compound  symmetry  system  theory  result
BaCuGa3  I4mm, #107  (001) in-plane biaxial strain of +2.4%  r2SCAN meta-GGA  strain normal to the (001) plane -2.357 %
CoFe7  I4/mmm, #139  -  DFT (PBEsol)  bulk modulus 205 GPa